First-principles data

Crystal	Symmetry	Case	Functional	Remark	Result
ordered Mg0.5Zn0.5Te(100) surface	Pnma, #62	11.2 Å film	r²SCAN	-	computed band gap 1.62 eV
InGaGe2Te6	P312, #149	-	rVV10	-	bulk modulus 28 GPa
MgCuInTe3	Cm	(010) surface, 4.4 Å film	PBEsol	-	ionization potential 5.00 eV
ordered AlP0.5As0.5	C2/m, #12	-	MVS	-	density of states within about 0.4 eV of the Fermi level 0.137 states/eV per atom
Pd6CuIn5	C2/m	neutral Pd vacancy (next to 2 Cu, 6 In and 6 Pd), 24-atom cell	r²SCAN	-	density of states within about 0.4 eV of the Fermi level 0.356 states/eV per atom
KCuO2	Cmcm	(100) surface, 11.2 Å film	HSEsol	-	electron affinity 2.81 eV
silver thioarsenate(100) surface	Pmn21, #31	11.6 Å film	r²SCAN	-	surface energy 0.32 J/m²
SrPd3CuB	P6/mmm, #191	-	HSE06	-	density of states within about 0.4 eV of the Fermi level 0.235 states/eV per atom
ZrMoN2(10-10) surface	P31m, #157	15.1 Å film	r²SCAN	-	work function 3.42 eV
LaCu2P2(100) surface	I4/mmm, #139	7.7 Å film	r²SCAN	-	mean distance to the nearest neighbour 2.426 Å; distance between the film's outermost nuclei 6.185 Å; shortest distance between two atoms 2.217 Å
KPrS2	R-3m	Bi substituting for Pr, 1 in 7	PBEsol	-	lattice constant a 4.136 Å; lattice constant c 21.69 Å; mean distance from the doped site to its 6 nearest neighbours 2.835 Å; change in volume per atom -0.068 %
Rh3Sn	Pm-3m	(111) surface, 11.3 Å film	SCAN+rVV10	-	density of states within about 0.2 eV of the Fermi level 0.911 states/eV per atom
FePtPdNi5	Pmmm, #47	neutral platinum on the palladium site (Pt_Pd), 32-atom cell	r2SCAN+rVV10	-	density of states within about 0.4 eV of the Fermi level 0.882 states/eV per atom; spin polarisation near the Fermi level -64.58 %; net spin moment of the cell 30.85 μB; largest spin moment on one atom 3.261 μB
RbMgRhCl6(11-20) surface	P312, #149	9.4 Å film	HSE06	-	computed smallest direct gap 2.559 eV
Ti2FeIn(110) surface	P4/mmm, #123	8.2 Å film	SevenNet-0 (machine-learned potential)	-	surface energy 1.48 J/m²
MgPtAl	Pnma, #62	neutral missing platinum atom (V_Pt), 24-atom cell	r²SCAN	-	mean outward shift of the defect site's first shell of neighbours 0.049 Å; largest shift of a host atom 0.127 Å
CrZrTaC3(010) surface	Imm2, #44	4.5 Å film	MACE-MPA-0 (machine-learned potential)	-	surface energy 1.74 J/m²
Zr4WZn3	P4/mmm, #123	aluminum dopant on a zinc site (Al_Zn) (next to 1 W, 5 Zn and 8 Zr), 1 in 12	HSE06	-	substitution energy -0.60 eV
Ba3Mg2Cu2Sb4	P-3m1	Rb substituting for Ba (12-fold site), 1 in 12	r²SCAN	-	computed widest gap near the Fermi level 0.308 eV; computed gap between filled and empty levels 0.000 eV
Fe2Co2Al	R-3m, #166	-	r²SCAN	-	density of states within about 0.2 eV of the Fermi level 0.440 states/eV per atom; spin polarisation near the Fermi level -26.59 %; largest spin moment on one atom 2.716 μB
AuAsTe4(010) surface	C2/m, #12	6.3 Å film	HSE12s	-	computed smallest direct gap 0.220 eV
CuInSiTe4	I-4, #82	lead dopant on an indium site (Pb_In), 1 in 5	HSE06	doubtful: a missing or small moment may come from starting with too little spin, or none	computed widest gap near the Fermi level 1.285 eV; computed gap between filled and empty levels 0.000 eV
ScBi3O6	P21/c, #14	-	SevenNet-l3i5 (machine-learned potential)	-	lowest optical phonon at the zone centre (negative if imaginary) 27.25 cm⁻¹
Ba4Sr4CuAg3Sb4	P-43m, #215	-	r²SCAN	-	volume 33.6 Å³ per atom
Sc2TeSe	R-3m	-	PET-OMAD-S (machine-learned potential)	-	lowest optical phonon at the zone centre (negative if imaginary) 128.5 cm⁻¹
Be2SnSiP4(100) surface	I-4, #82	5.2 Å film	GW (G₀W₀@r2SCAN)	-	computed smallest direct gap 1.431 eV
Cs2SnBr4I2	I4/mmm, #139	neutral missing bromine atom (V_Br), 36-atom cell, from the pure elements	r²SCAN	-	formation energy 1.71 eV
BaRuPtO6	P312, #149	-	optB88-vdW	-	net magnetic moment 0.22 μB per atom
orthorhombic inverse perovskite Sr3SiO	-	tin dopant on a silicon site (Sn_Si), 1 in 8	PET-OMat-S (machine-learned potential)	-	substitution energy -0.80 eV
InGaN2	Cm	As substituting for N (site 8 of 8), 1 in 16	r²SCAN	-	substitution energy 1.86 eV
Nb2Cr3Si	P63/mmc, #194	neutral missing chromium atom (V_Cr), 36-atom cell, from the pure elements	PBEsol	-	formation energy 3.10 eV
YAuCuSi2	-	(100)-oriented film, about 10 Å thick, with Cd for the outermost Au	vdW-DF3-opt2	-	density of states within about 0.2 eV of the Fermi level 0.474 states/eV per atom